Task: estimate the HISS result for TaRhCuGa in #216.
Answer: calculated energy gap 0.40 eV

Q: What does HSE06+D3 give for a sheet of LiH2N in C2/c (3 layers)?
A: The EA is 1.08 eV.

Task: estimate the rev-vdW-DF2 result for Ag$_{9}$Cu in #83 (remark: doubtful: the k-mesh, or the interpolation on it, may be too coarse).
Answer: DOS within ~0.2 eV of E$_{F}$ 0.267 states/eV per atom

Q: What does WC give for C substituting for P (next to 2 Pd and 2 Si) in PdSi2P3 in Imm2 (1 in 15) (remark: doubtful: it includes the strain energy of another functional's geometry)?
A: The substitutional energy is 1.79 eV.

Task: estimate the PBEsol+D3(BJ) result for BiBO3 in P21/c.
Answer: calculated energy gap 3.14 eV

Q: What does WC give for a Pd$_{4}$Au$_{3}$Al(100) slab in #139 (10.2 Å film) (remark: doubtful: it includes the strain energy of another functional's geometry)?
A: The surface energy is 1.68 J m-2.

Task: estimate the r2SCAN result for a neutral Pd vacancy (next to 2 Au, 6 Pd and 4 Zn) in Pd5Au2Zn2 in C2/m (36-atom cell).
Answer: DOS within ~0.4 eV of E$_{F}$ 0.437 states/eV per atom

Q: What does r2SCAN+SOC give for a free-standing 2D crystal of Hf$_{2}$TaS$_{4}$Se$_{2}$ in #12 (4 layers)?
A: The DOS within ~0.2 eV of E$_{F}$ is 0.335 states/eV per atom.

Q: What does PBEsol+DMFT give for a neutral I interstitial in Cs2LiCrI6 in P-3m1 (30-atom cell)?
A: The largest paramagnetic-state d-shell local moment at long times is 3.504 μB and the maximum instantaneous local moment of a d shell is 3.674 μB.

Task: estimate the PBEsol result for Y$_{2}$In$_{5}$Sn in #55.
Answer: DOS within ~0.4 eV of E$_{F}$ 0.424 states/eV per atom

Task: estimate the r2SCAN result for a film with its surfaces parallel to the (001) planes of YAuSi (about 12 Å thick (on the ordered crystal's own axes), with La for the outermost Y).
Answer: calculated energy gap 0.00 eV

Q: What does r2SCAN give for a platinum dopant on an iridium site (PtIr) (site 1 of 2) in Zr$_{2}$MnIr$_{2}$CuAl$_{2}$ in #115 (1 in 8)?
A: The substitutional energy is -0.12 eV.

Task: estimate the DD-r2SCANH result for a rhodium dopant on a magnesium site (RhMg) in MgO (magnesium monoxide) (1 in 27).
Answer: calculated HOMO-LUMO gap 4.809 eV, net spin magnetization integrated over the cell 1 μB and largest local magnetic moment (spin contribution) 0.778 μB

Q: What does r2SCAN give for a LaSc$_{2}$Rh$_{9}$(100) slab in #12 (4.2 Å film)?
A: The DOS within ~0.2 eV of E$_{F}$ is 1.265 states/eV per atom.

Q: What does HSE06 give for a neutral missing mercury atom (VHg) (site 4 of 7) in CdHg$_{7}$S$_{3}$Te$_{5}$ in #1 (32-atom cell)?
A: The calculated maximum bandgap in the neighbourhood of the Fermi energy is 0.334 eV and the calculated HOMO-LUMO gap is 0.000 eV.

Q: What does HSE06 give for the (100) surface of Pb4SnSe2Te3 in I4mm (4.4 Å film)?
A: The ionisation energy is 5.06 eV.

Q: What does SevenNet-l3i5 (machine-learned potential) give for a Ti$_{2}$Ni$_{2}$Al(100) slab in #127 (10.1 Å film)?
A: The surface energy is 1.83 J m-2.

Task: estimate the r2SCAN result for a neutral Se vacancy in Pd3NiSe4 in P42/m (32-atom cell).
Answer: average outward relaxation of the first-neighbor shell around the defect -0.023 Å and maximum change in position of a host atom 0.099 Å

Task: estimate the r2SCAN result for LaPt$_{4}$Ni in #191.
Answer: K$_{0}$ 189 GPa

Q: What does r2SCAN+rVV10 give for a silicon dopant on an aluminum site (SiAl) in LuAlO$_{3}$ (lutetium orthoaluminate) in #74 (1 in 8)?
A: The substitutional energy is 4.22 eV.

Task: estimate the Stillinger-Weber (force field) result for Zn$_{5}$Te$_{3}$Se$_{2}$ in #5.
Answer: Hill shear modulus 29.77 GPa, polycrystalline Young's modulus (Hill) 78.42 GPa, maximum phonon frequency at Γ (simulation cell) 314.8 cm-1, Voigt-Reuss-Hill Poisson ratio ν$_{VRH}$ 0.317, isotropic aggregate V$_{P}$ 4.487 km s⁻¹ and aggregate shear-wave velocity V$_{S}$ 2.322 km s⁻¹

Q: What does GLLB-SC give for Hf2PtS6 in C2/m?
A: The electron effective mass m* is 1.22 m₀.

Task: estimate the r2SCAN+rVV10 result for LuScC$_{3}$N$_{6}$ in #146 (remark: doubtful).
Answer: electron effective mass m* 1.70 m₀

Q: What does HSE06 give for a BaAs$_{2}$P(001) slab in #12 (4.5 Å film)?
A: The ionisation energy is 2.60 eV.